DFT results

Q: What does r2SCAN on r2SCAN+rVV10 geometries give for a surface O atom (bonded to 3 Hf, and to Hf of the adsorbate; 1.5 Å below the adsorbate-free surface's top heavy atom) beside the adsorbed product of the step O-HfCl3* + H2O → O-HfCl2(OH)* + HCl (earlier: HfCl4 binds at O-H and loses Cl as HCl) on hydroxylated monoclinic HfO2(-111), with 2.3 terminal OH and 2.3 bridging OH per nm² (coverage 0.76 per nm²) (remark: the product may have lower forms)?
A: The ground-state q_Bader(O) is -1.34 e and the Bader charge of O with the core hole (hole charge included) is -0.82 e.

Task: estimate the r2SCAN+rVV10 result for EtCOOH adsorbed on bare Mo(110) (coverage 0.89 per nm², intact).
Answer: Q_Bader(adsorbate), net -1.04 e and work function shift upon adsorption -0.74 eV

Q: What does ωB97X-D3(BJ) give for the reactant complex of the gas-phase ligand exchange Ir(acac)(CO)2 + BCl3 → IrCl(CO)2 + BCl2OC(CH3)(CHC(CH3)(O)) (singlet; acac: acetylacetonate)?
A: The Ir–O separation for the bond that undergoes scission in the reaction is 2.09 Å, the Mayer bond index of the Ir-O bond that the reaction cleaves is 0.59, the B–Cl separation for the bond that undergoes scission in the reaction is 1.84 Å, the Mayer bond index of the B-Cl bond that the reaction cleaves is 1.11, the iridium–chlorine distance for the bond that the reaction forms is 3.11 Å and the Mayer bond order of the new Ir–Cl bond made by the reaction is 0.12.

Task: estimate the RPBE at r2SCAN's lattice result for a complex of C substituting for O and Ge substituting for Si in α-quartz SiO₂ (P3₂21) (defect charge -1, C1 point symmetry).
Answer: C-Si bond distance at the defect site 1.782 Å

Task: estimate the scalar-relativistic PBE0 result for the phosphorus–copper neutral-atom pair in isolation (lowest state found, E(AB) − E(A) − E(B)) (remark: not checked against measurements).
Answer: energy relative to the separated atoms at R = 0.2 Å 8287.9 eV, energy relative to the separated atoms at R = 0.25 Å 5194.7 eV, energy relative to the separated atoms at R = 0.3 Å 3394.5 eV, energy relative to the separated atoms at R = 0.35 Å 2287.3 eV, energy relative to the separated atoms at R = 0.4 Å 1584.0 eV and energy relative to the separated atoms at R = 0.45 Å 1133.4 eV

Task: estimate the optB88-vdW//rev-vdW-DF2 result for the reaction step from IrCl(CO)₃* and AlH₃* to Ir(CO)₃* and AlH₃Cl* on the Ir(111) facet (remark: the same calculation in rev-vdW-DF2 missed its lab check; a bond is so stretched that an adsorbate may be little more than its pieces; the barrier may be far too high, as the path may not begin at the reactant's lowest pose; no saddle, as the path falls straight to the products).
Answer: Ea along the proposed path (from separately adsorbed reactants) 0.68 eV

Task: estimate the a collision-limit estimate on CCSD(T)//PBE0-D3(BJ) result for the gas-phase reaction NbF5(NHMe2) → NbF5 + HNMe2 (remark: not checked against measurements).
Answer: upper bound on log10(k∞/s⁻¹) at 200 °C 2.6, upper bound on log10(k∞/s⁻¹) at 300 °C 5.3 and upper bound on log10(k∞/s⁻¹) at 400 °C 7.2

Q: What does ωB97M-V/C-PCM//B3LYP-D4 give for the aqueous cleavage of the Si-O bond of Si(OSiH3)2(OCH3)-OSiH3 (a cluster model of SiO2) by HF2⁻ (3 further explicit waters, etchant at 1 mol/L, associative path) (remark: this method missed its lab check; the change with temperature is unreliable)?
A: The lg(k/s⁻¹) per bond from Eyring theory at 80 °C and c(etchant) = 1 mol/L is 1.8.